Simulation summary

crystal & symmetry & theory & remark & result \\
\hline
lanthanum mononitride (LaN) & P6$_3$/mmc & PET-MAD-S 1.6 (machine-learned potential) & doubtful & energy difference ΔE with respect to the wurtzite phase 224.0 meV/atom \\
AcScTeO$_6$ & P312 & HSE12+SOC & - & theoretical band gap E$_g$ 5.23 eV \\